Simulation summary

## tetragonal hafnium oxide in P42/nmc, tetragonal, at 8 GPa
rSCAN results
calculated band gap: 4.6 eV
measured: HfO2 (phase not stated) at ambient pressure: band gap 5.8 eV (approximate)